r2SCAN+rVV10 predicts that WP$_2$(021) covered by Co$_2$Si(001) has an ideal work of separation (W$_{sep}$) of 3.39 J m-2, a shortest interatomic distance across the interface of 2.08 Å and a contact potential across the interface of -0.601 eV.
r2SCAN+rVV10 predicts that CaZrO$_3$(001) covered by CuAl(001), lattice match 2 has a shortest interatomic distance across the interface of 1.79 Å and an interfacial dipole energy of 1.17 eV.